Formula & Symmetry & System & Method & Remark & Result \\
\hline
CdMnS2 & Cm & - & LDA & doubtful & hole mass (harmonic mean over directions) 0.649 m_e \\
Ga2S2Te & I41md & - & GGA-PBEsol & doubtful & hole mass (harmonic mean over directions) 0.489 m_e \\
PbSb2O6-type SrSb2O6 & - & - & GGA-PBEsol & - & hole mass (harmonic mean over directions) 3.617 m_e \\
InGaAl2Se6 & Cm & - & GGA-PBEsol & doubtful & hole mass (harmonic mean over directions) 0.795 m_e \\
ordered GaSe0.625S0.375 & P3m1 & - & PBE+D3(BJ) & - & hole mass (harmonic mean over directions) 0.286 m_e \\
tetragonal PbTiO3 & - & +2% (110) biaxial strain & optB88-vdW & - & hole mass (harmonic mean over directions) 0.544 m_e; energy relative to the unstrained cell 5.416 meV/atom; mean in-plane stress, positive in tension 3.516 GPa \\
GaAl3As4 & Cm & +4.5% shear strain between [001] and [010] & GLLB-SC & - & hole mass (harmonic mean over directions) 0.282 m_e \\
ordered Mg0.25Zn0.75O & Cm & +3% (001) biaxial strain & GGA-PBE & - & hole mass (harmonic mean over directions) 0.601 m_e; energy relative to the unstrained cell 11.25 meV/atom; mean in-plane stress, positive in tension 4.931 GPa \\
ordered Si2.5Ge0.5N4 & Cc & -2.4% uniaxial deformation along [100] & GFN1-xTB (tight binding) & doubtful & hole mass (harmonic mean over directions) 2.375 m_e \\
ordered Ga0.5Al0.5As & P3m1 & +1.5% (0001) biaxial strain & GGA-PBEsol & - & hole mass (harmonic mean over directions) 0.211 m_e; energy relative to the unstrained cell 4.998 meV/atom; mean in-plane stress, positive in tension 2.305 GPa \\
AgCuCl2 & P3m1 & +3.6% biaxial strain in the (0001) plane, other dimensions held & LDA & doubtful: the gap is so narrow that the bands may be inverted & hole mass (harmonic mean over directions) 0.603 m_e \\
ordered Sn2.25Si0.75O4 & C222 & -3% (001) biaxial strain & r²SCAN & - & hole mass (harmonic mean over directions) 1.296 m_e; energy relative to the unstrained cell 16.00 meV/atom; mean in-plane stress, positive in tension -6.531 GPa \\
YAl3N4 & P3m1 & - & r²SCAN & - & hole mass (harmonic mean over directions) 0.822 m_e \\
InGaPAs & I212121 & - & GGA-PBEsol & - & hole mass (harmonic mean over directions) 0.077 m_e \\
ZnSnS2 & R3m & - & AM05 & - & hole mass (harmonic mean over directions) 0.615 m_e \\
MgCd4ZnS6 & P3m1 & - & vdW-DF2 & - & hole mass (harmonic mean over directions) 0.476 m_e \\
ordered Ge0.5Si0.5O2 & C2221 & +1% uniaxial deformation along [001] & GLLB-SC & - & hole mass (harmonic mean over directions) 2.479 m_e \\
CsYCdN2 & P-4m2 & - & LDA & doubtful: the gap is so narrow that the bands may be inverted & hole mass (harmonic mean over directions) 1.532 m_e \\
Ga3ScO6 & R3 & - & PW91 & - & hole mass (harmonic mean over directions) 1.989 m_e \\
ordered Ga0.5Al0.5P & Pmn21 & - & GGA-PBE & - & hole mass (harmonic mean over directions) 0.272 m_e \\
ZrSnHf2Si4O16 & Immm & -1.2% (001) biaxial strain & GGA-PBE & - & hole mass (harmonic mean over directions) 1.760 m_e; energy relative to the unstrained cell 3.927 meV/atom; mean in-plane stress, positive in tension -5.155 GPa \\
GeHf2O6 & C2 & - & GGA-PBEsol & doubtful & hole mass (harmonic mean over directions) 3.244 m_e \\
MoSe2 & - & ultrathin sheet, +2.25% in-plane biaxial strain & GGA-PBEsol & - & hole mass (harmonic mean over directions) 0.581 m_e; energy relative to the unstrained cell 12.99 meV/atom; mean in-plane stress, positive in tension 2.971 N/m \\
Na6SbAsO8 & P23 & - & r²SCAN & - & hole mass (harmonic mean over directions) 4.147 m_e \\